DFT results

Q: What does r²SCAN+rVV10 give for Cs2Cu2Sb2Se5 in P-1, triclinic?
A: The calculated Eg (direct) is 1.00 eV and the calculated electronic band gap Eg with SOC included is 0.93 eV.

Q: What does HSE06 hybrid DFT give for Sr(O2)Br2 in C2/m, monoclinic?
A: The calculated Eg (direct) is 4.70 eV.

Task: estimate the HSE06 hybrid DFT result for ordered RbI0.6Br0.4 in C2/m, monoclinic.
Answer: calculated Eg (direct) 4.88 eV, calculated electronic band gap Eg with SOC included 4.56 eV and calculated direct gap Eg,dir with spin-orbit coupling included 4.56 eV

Task: estimate the r²SCAN+rVV10 result for SnGeSe3 in P2_1/c, monoclinic.
Answer: calculated Eg (direct) 1.30 eV and calculated electronic band gap Eg with SOC included 1.05 eV

Q: What does HSE06 hybrid DFT give for BiMoO4F in C2/m, monoclinic?
A: The calculated Eg (direct) is 4.75 eV, the calculated electronic band gap Eg with SOC included is 4.32 eV and the calculated direct gap Eg,dir with spin-orbit coupling included is 4.47 eV.

Q: What does HSE06 hybrid DFT give for RbK2MoS4 in C2, monoclinic?
A: The calculated Eg (direct) is 1.17 eV.

Q: What does r2SCAN meta-GGA give for VSb(SeO3)4 in P2_1/c, monoclinic?
A: The calculated Eg (direct) is 1.10 eV and the calculated electronic band gap Eg with SOC included is 1.03 eV.

Task: estimate the HSE06 hybrid DFT result for CaAgGe2O6 in C2/c.
Answer: calculated Eg (direct) 2.05 eV